DFT results

DFT (PBEsol) predicts that Al_Ge in rutile GeO2 [P42/mnm] (in the q = -1 charge state) has a distance from Al to O (the 4 nearest O) of 1.89 Å, a stretching force constant between Al and O (the 4 nearest O) of 5.1 eV/Å², a distance from Al to O (the 5th to 6th nearest O) of 1.93 Å and a stretching force constant between Al and O (the 5th to 6th nearest O) of 3.0 eV/Å².

HSE06 hybrid DFT predicts that Al_Zr in monoclinic ZrO2 (in the q = -1 charge state) has a distance from Al to O (the 4th nearest O) of 2.05 Å, a stretching force constant between Al and O (the 4th nearest O) of -1.1 eV/Å², a distance from Al to O (the 5th nearest O) of 2.06 Å, a stretching force constant between Al and O (the 5th nearest O) of -1.7 eV/Å², a distance from Al to O (the 6th nearest O) of 2.13 Å and a stretching force constant between Al and O (the 6th nearest O) of -3.0 eV/Å².

r2SCAN meta-GGA predicts that alpha-Al2O3 [R-3c] has a distance from Al to O (the 3 nearest O) of 1.85 Å, a stretching force constant between Al and O (the 3 nearest O) of 6.7 eV/Å², a distance from Al to O (the 4th to 6th nearest O) of 1.97 Å and a stretching force constant between Al and O (the 4th to 6th nearest O) of 1.5 eV/Å².

r2SCAN meta-GGA predicts that Al on In's site in bixbyite In2O3 [Ia-3] (S6-symmetric In site, charge +2) has a distance from Al to O (the 4th nearest O) of 1.99 Å, a stretching force constant between Al and O (the 4th nearest O) of 0.7 eV/Å², a distance from Al to O (the 5th nearest O) of 2.03 Å, a stretching force constant between Al and O (the 5th nearest O) of -0.3 eV/Å², a distance from Al to O (the 6th nearest O) of 2.07 Å and a stretching force constant between Al and O (the 6th nearest O) of 0.3 eV/Å².

r2SCAN meta-GGA predicts that Al on Hf's site in monoclinic HfO2 [P21/c] (charge -1) has a distance from Al to O (the 4th nearest O) of 2.07 Å, a stretching force constant between Al and O (the 4th nearest O) of -1.4 eV/Å², a distance from Al to O (the 5th nearest O) of 2.08 Å, a stretching force constant between Al and O (the 5th nearest O) of -1.8 eV/Å², a distance from Al to O (the 6th nearest O) of 2.09 Å and a stretching force constant between Al and O (the 6th nearest O) of -2.2 eV/Å².

r2SCAN meta-GGA predicts that Al_Ga in alpha-Ga2O3 [R-3c] (zero net charge) has a distance from Al to O (the 3 nearest O) of 1.88 Å, a stretching force constant between Al and O (the 3 nearest O) of 4.9 eV/Å², a distance from Al to O (the 4th to 6th nearest O) of 1.99 Å and a stretching force constant between Al and O (the 4th to 6th nearest O) of 1.0 eV/Å².

r2SCAN meta-GGA gives Al_i in MgO [Fm-3m] (in the q = +3 charge state) a distance from Al to O (the 4 nearest O) of 1.72 Å, a stretching force constant between Al and O (the 4 nearest O) of 20.1 eV/Å², a distance from Al to Mg (the 4 nearest Mg) of 2.33 Å and a stretching force constant between Al and Mg (the 4 nearest Mg) of 9.5 eV/Å².